Calculations on a Ge-on-In substitution in Mg<sub>2</sub>HfIn in P4/mmm, no. 123 (sublattice concentration 1/8) with DFT (r2SCAN) yield a substitutional energy of -0.2 eV. Calculations on an ordered In<sub>0.5</sub>Al<sub>0.5</sub>S(110) slab in C2/m, no. 12 (5.1 Å thin film) with DFT (PBEsol) yield a calculated min. direct gap of 2.778 eV. Calculations on a sheet of ZrSe2I2 in C2/m (4 layers) with rVV10 yield an electron affinity (EA) of 4.7 eV. With DFT (r2SCAN), we obtain for a WVO<sub>4</sub>(010) slab in Pmn2<sub>1</sub>, no. 31 (9.4 Å thin film) a N(E) within ~0.2 eV of E<sub>F</sub> of 0.399 states/eV per atom, a spin polarization ratio near the Fermi energy of 79.10 % and a max. atomic spin moment m<sub>s</sub> of 1.542 μ_B. With hybrid DFT (HSE06), we obtain for a BaZn<sub>2</sub>Sb<sub>2</sub>(100) slab in P4/nmm, no. 129 (10.1 Å thin film) (remark: doubtful: it includes the strain energy of another functional's geometry) an E<sub>surf</sub> of 0.4 J/m². Calculations on ordered Zn<sub>0.5</sub>Cd<sub>0.3</sub>Hg<sub>0.2</sub>Se<sub>0.2</sub>Te<sub>0.8</sub> in Pm, no. 6 with DFT (PBEsol) yield an E<sub>form</sub> of -0.4 eV per atom. With rev-vdW-DF2, we obtain for BiSbTe<sub>3</sub> in R3m, no. 160 (remark: doubtful: the gap is so narrow that the bands may be crossed or inverted) a calculated min. direct gap of 0.106 eV. With HISS, we obtain for Sc<sub>6</sub>CuTeSe in P-6, no. 174 a V/N of 21 Å³/atom. Calculations on Y substituting for Tb in TbAl2 in Fd-3m (1 in 8) with PET-OMat-S (machine-learned potential) yield a substitutional energy of 0.0 eV. Calculations on Sc<sub>4</sub>AgZn in P4/mmm, no. 123 with GAM yield a N(E) within ~0.4 eV of E<sub>F</sub> of 1.402 states/eV per atom. Calculations on a Sb-on-Te substitution in Zn<sub>3</sub>S<sub>2</sub>Te in P3m1, no. 156 (sublattice concentration 1/4) with DFT (PBEsol) (remark: doubtful: the moment doesn't fit the electron count, so bands are partly filled on this k-mesh) yield a total magnetic moment per cell of 0.556 μ_B and a max. atomic spin moment m<sub>s</sub> of 0.118 μ_B. Calculations on CaLa<sub>3</sub>Pt<sub>2</sub> in Pmc2<sub>1</sub>, no. 26 with DFT (r2SCAN) yield an E<sub>form</sub> of -0.9 eV per atom. Calculations on Ti<sub>5</sub>V<sub>7</sub> in P-3m1, no. 164 with DFT (r2SCAN) yield a V/N of 15 Å³/atom. With DFT (r2SCAN), we obtain for a WCo<sub>8</sub>(001) slab in I4/mmm, no. 139 (5.2 Å thin film) a workfunction of 4.5 eV. With MS1, we obtain for a neutral As-on-S antisite in LaAsS in Pnma, no. 62 (48 atoms/cell) a calculated gap between the highest occupied and lowest unoccupied levels of 0.000 eV. With N12, we obtain for a Rh<sub>5</sub>Zn<sub>4</sub>Si(101) slab in P4/mmm, no. 123 (5.8 Å thin film) a workfunction of 4.0 eV.